{"formula": "Ba3Pt3Ga8 intermetallic", "sg": "Immm", "xc": "r2SCAN", "elastic constant (C44) [GPa]": 25.2, "elastic constant (C55) [GPa]": 37.0, "elastic constant (C66) [GPa]": 31.6}
{"formula": "RbLaZnS3 (rubidium lanthanum zinc sulfide)", "sg": "Cmcm", "xc": "r2SCAN+rVV10", "distance to the next valence band [eV]": 0.00}
{"formula": "Rb3PaU3Te8", "sg": "R-3m", "xc": "r2SCAN+rVV10 shifted to the HSE06 gap", "refractive index at long wavelengths": 2.65, "electronic permittivity": 7.03, "refractive index at 589 nm": 2.22, "birefringence at long wavelengths": 0.605, "birefringence at 589 nm": 0.397, "onset of direct absorption at 1 per μm [eV]": 1.12}
{"formula": "NiSn2", "sg": "Cmce", "xc": "r2SCAN", "interband ε2 (3 eV)": 23, "interband ε2 (5 eV)": 7.5}